Computed values

Calculations on Cl1 H2 I3 Lu1 Y1 [P3m1] (1 + 1 superlattice) with MACE-MPA-0+D3(BJ) (machine-learned potential) yield a bulk modulus of 30 GPa. Calculations on CrMoB [P4/mbm] (1 + 1 superlattice) with PBEsol yield a bulk modulus of 306 GPa. Calculations on Cr2 Ga1 [I4/mmm] with PET-OMat-S (machine-learned potential) yield a bulk modulus of 131 GPa. With LDA, we obtain for ordered Zr0.5Ti0.5Al3 [I4mm] (1 + 1 superlattice) a bulk modulus of 114 GPa. Calculations on Co4 Ir1 [I4/m] with SevenNet-l3i5 (machine-learned potential) yield a bulk modulus of 220 GPa. Calculations on Ti2Cu5Ni5 [Pmmm] (1 + 1 superlattice) with EAM (force field) yield a bulk modulus of 120 GPa. Calculations on N2 Sc3 Y3 Zn2 [R-3m] (1 + 1 superlattice) with PET-MAD-S 1.6 (machine-learned potential) yield a bulk modulus of 86 GPa. Calculations on MnGaB [C2/m] with PBEsol yield a bulk modulus of 202 GPa. Calculations on Bi1 Sb1 Sc2 [P3m1] (2 + 2 superlattice) with MACE-MPA-0 (machine-learned potential) yield a bulk modulus of 61 GPa. Calculations on ordered Mg0.75Zn0.25S0.5Te0.5 [Pmm2] with PET-MAD-S 1.6 (machine-learned potential) yield a bulk modulus of 47 GPa. With MACE-MPA-0 (machine-learned potential), we obtain for P1 Se2 Te1 Y4 [P2/m] a bulk modulus of 70 GPa. With EAM (force field), we obtain for Ag1 Co8 Fe1 [P2/m] (1 + 1 superlattice) a bulk modulus of 156 GPa.